Computed values

Formula; Method; Remark; Migration energy of the Ge–vacancy pair on Ru sites [eV]
intragranular diffusion of Ge in bulk Ru; DFT (r2SCAN); this method missed its lab check; 2.06